Computed values

Q: What does RPBE//rev-vdW-DF2 give for the reaction 2 Cu(hfac)(cod)(g) → Cu(s) + Cu(hfac)2(g) + 2 cod(g) (cod: 1,5-cyclooctadiene, hfac: hexafluoroacetylacetonate) (remark: this method missed its lab check, putting depositions too far uphill)?
A: The ΔEel for the reaction is 0.45 eV, the reaction free energy at 200 °C with each gas at 1 bar is -0.37 eV, the reaction free energy at 300 °C with each gas at 1 bar is -0.53 eV and the reaction free energy at 400 °C with each gas at 1 bar is -0.68 eV.